Simulation summary

crystal  symmetry  system  method  remark  result
monoclinic HfO$_{2}$  -  Ru dopant on a Hf site, μ$_{i}$ = μ$_{i}$(pure element) for every species  hybrid DFT (HSE06)  a hybrid suits this metal reservoir poorly; not checked against measurements  defect formation energy ΔH$_{D}$,q (q = -2, E$_{F}$ = E$_{V}$) 15.74 eV; defect formation energy ΔH$_{D}$,q (q = -4, E$_{F}$ = E$_{V}$) 26.17 eV
ZnTe  F-43m  As on Zn's site, in the growth that favours it most, with chemical potentials relative to the elements of 0 eV for As and -1.06 eV for Zn  r2SCAN+rVV10 with HSE06 band edges  not checked against measurements  defect formation energy ΔH$_{D}$,q (q = +1, E$_{F}$ = E$_{V}$) 0.57 eV; defect formation energy ΔH$_{D}$,q (q = 0, E$_{F}$ = E$_{V}$) 1.80 eV; defect formation energy ΔH$_{D}$,q (q = -1, E$_{F}$ = E$_{V}$) 3.23 eV; defect formation energy ΔH$_{D}$,q (q = -2, E$_{F}$ = E$_{V}$) 5.47 eV; defect formation energy ΔH$_{D}$,q (q = -3, E$_{F}$ = E$_{V}$) 7.60 eV; formation energy for E$_{F}$ in the middle of the band gap 1.73 eV
Pb2ZrTiO6  R3m  As on Ti's site, in the growth that favours it most, with chemical potentials relative to the elements of -0.15 eV for As and -5.66 eV for Ti  r2SCAN with HSE06 band edges  not checked against measurements  defect formation energy ΔH$_{D}$,q (q = +1, E$_{F}$ = E$_{V}$) -0.92 eV; defect formation energy ΔH$_{D}$,q (q = 0, E$_{F}$ = E$_{V}$) 2.33 eV; defect formation energy ΔH$_{D}$,q (q = -1, E$_{F}$ = E$_{V}$) 4.29 eV; formation energy for E$_{F}$ in the middle of the band gap 1.02 eV
In4AsP3  P-43m  Se on P's site, an ordered alloy, in the growth that favours it most, with chemical potentials relative to the elements of -1.31 eV for Se and -0.7 eV for P  r2SCAN+rVV10 with HSE06 band edges  not checked against measurements  defect formation energy ΔH$_{D}$,q (q = +1, E$_{F}$ = E$_{V}$) -0.73 eV; formation energy for E$_{F}$ in the middle of the band gap -0.16 eV
α-MoTe$_{2}$  -  Cu interstitial, dopant-favourable growth limit, μ_Cu − μ_Cu(elemental) = 0 eV  r2SCAN+rVV10 with HSE06 band edges  a lower state may be missing; not checked against measurements  defect formation energy ΔH$_{D}$,q (q = +1, E$_{F}$ = E$_{V}$) 0.35 eV; defect formation energy ΔH$_{D}$,q (q = -1, E$_{F}$ = E$_{V}$) 2.86 eV; formation energy for E$_{F}$ in the middle of the band gap 0.94 eV
alpha-AlF3  R-3c  In on Al's site, in the growth that favours it most, with chemical potentials relative to the elements of -0.05 eV for In and -4.31 eV for Al  r2SCAN with HSE06 band edges  not converged with the cell's size; not checked against measurements  defect formation energy ΔH$_{D}$,q (q = 0, E$_{F}$ = E$_{V}$) 0.61 eV; defect formation energy ΔH$_{D}$,q (q = -1, E$_{F}$ = E$_{V}$) 9.75 eV; defect formation energy ΔH$_{D}$,q (q = -2, E$_{F}$ = E$_{V}$) 19.05 eV; formation energy for E$_{F}$ in the middle of the band gap 0.61 eV
fluorite CaF$_{2}$  -  In dopant on a Ca site, optimal growth conditions for doping, In at 0 eV and Ca at -5.21 eV on a chemical-potential scale where the pure elements are 0  r2SCAN with HSE06 band edges  an unsure finite-size correction; not checked against measurements  defect formation energy ΔH$_{D}$,q (q = -3, E$_{F}$ = E$_{V}$) 25.42 eV
monoclinic ZrO2  P21/c  vanadium (V, which isn't a vacancy) on Zr's site, in the growth that favours it most, with chemical potentials relative to the elements of -4.04 eV for V and -7.38 eV for Zr  r2SCAN with HSE06 band edges  not checked against measurements  defect formation energy ΔH$_{D}$,q (q = +1, E$_{F}$ = E$_{V}$) -1.20 eV; defect formation energy ΔH$_{D}$,q (q = 0, E$_{F}$ = E$_{V}$) 0.94 eV; defect formation energy ΔH$_{D}$,q (q = -1, E$_{F}$ = E$_{V}$) 3.69 eV; defect formation energy ΔH$_{D}$,q (q = -2, E$_{F}$ = E$_{V}$) 8.20 eV; formation energy for E$_{F}$ in the middle of the band gap 0.94 eV
2H-MoSe$_{2}$  -  Ru interstitial, μ$_{i}$ = μ$_{i}$(pure element) for every species  hybrid DFT (HSE06)  a lower state may be missing; a hybrid suits this metal reservoir poorly; not checked against measurements  defect formation energy ΔH$_{D}$,q (q = -2, E$_{F}$ = E$_{V}$) 5.26 eV
zinc-blende Ge$_{0.5}$Si$_{0.5}$  -  Fe dopant on a Si site, optimal growth conditions for doping, Fe at -0.84 eV and Si at 0 eV on a chemical-potential scale where the pure elements are 0  r2SCAN with HSE06 band edges  not checked against measurements  defect formation energy ΔH$_{D}$,q (q = 0, E$_{F}$ = E$_{V}$) 3.00 eV; defect formation energy ΔH$_{D}$,q (q = -1, E$_{F}$ = E$_{V}$) 3.68 eV; defect formation energy ΔH$_{D}$,q (q = -2, E$_{F}$ = E$_{V}$) 4.62 eV; defect formation energy ΔH$_{D}$,q (q = -3, E$_{F}$ = E$_{V}$) 6.70 eV; formation energy for E$_{F}$ in the middle of the band gap 3.00 eV
GaSb  -  N dopant on a Sb site, optimal growth conditions for doping, N at -1.03 eV and Sb at -0.03 eV on a chemical-potential scale where the pure elements are 0  r2SCAN+rVV10 with HSE06 band edges  an unsure finite-size correction; not checked against measurements  defect formation energy ΔH$_{D}$,q (q = -1, E$_{F}$ = E$_{V}$) 3.65 eV; defect formation energy ΔH$_{D}$,q (q = -2, E$_{F}$ = E$_{V}$) 4.30 eV
cubic SrTiO$_{3}$  Pm$\bar{3}$m, cubic  Fe dopant on a Sr site, optimal growth conditions for doping, Fe at 0 eV and Sr at -4.37 eV on a chemical-potential scale where the pure elements are 0  r2SCAN with HSE06 band edges  not checked against measurements  defect formation energy ΔH$_{D}$,q (q = +2, E$_{F}$ = E$_{V}$) -2.17 eV; defect formation energy ΔH$_{D}$,q (q = +1, E$_{F}$ = E$_{V}$) -0.94 eV; defect formation energy ΔH$_{D}$,q (q = 0, E$_{F}$ = E$_{V}$) 1.33 eV; defect formation energy ΔH$_{D}$,q (q = -1, E$_{F}$ = E$_{V}$) 4.48 eV; formation energy for E$_{F}$ in the middle of the band gap 0.73 eV
c-BN  -  As dopant on a N site, optimal growth conditions for doping, As at 0 eV and N at -2.39 eV on a chemical-potential scale where the pure elements are 0  r2SCAN with HSE06 band edges  not converged with the cell's size; the defect may not keep this charge in a larger cell; an unsure finite-size correction; not checked against measurements  defect formation energy ΔH$_{D}$,q (q = +3, E$_{F}$ = E$_{V}$) 6.70 eV
Ge  -  H substitutional, optimal growth conditions for doping, H at -0.71 eV and Ge at 0 eV on a chemical-potential scale where the pure elements are 0  r2SCAN with HSE06 band edges  an unsure finite-size correction; not checked against measurements  defect formation energy ΔH$_{D}$,q (q = -1, E$_{F}$ = E$_{V}$) 3.49 eV; defect formation energy ΔH$_{D}$,q (q = -2, E$_{F}$ = E$_{V}$) 3.92 eV; defect formation energy ΔH$_{D}$,q (q = -3, E$_{F}$ = E$_{V}$) 4.58 eV
rhombohedral LaAlO3  R-3c  Ru on Al's site, with chemical potentials relative to the elements of 0 eV for Ru and 0 eV for Al  r2SCAN with HSE06 band edges  not checked against measurements  defect formation energy ΔH$_{D}$,q (q = +2, E$_{F}$ = E$_{V}$) 1.85 eV; defect formation energy ΔH$_{D}$,q (q = +1, E$_{F}$ = E$_{V}$) 4.00 eV; defect formation energy ΔH$_{D}$,q (q = 0, E$_{F}$ = E$_{V}$) 6.75 eV; defect formation energy ΔH$_{D}$,q (q = -1, E$_{F}$ = E$_{V}$) 10.18 eV; formation energy for E$_{F}$ in the middle of the band gap 6.66 eV
alpha-GeTe  R3m  interstitial Co, in the growth that favours it most, with chemical potentials relative to the elements of -0.57 eV for Co  r2SCAN+rVV10 with HSE06 band edges  a lower state may be missing; the defect may not keep this charge in a larger cell; not checked against measurements  defect formation energy ΔH$_{D}$,q (q = -2, E$_{F}$ = E$_{V}$) 3.22 eV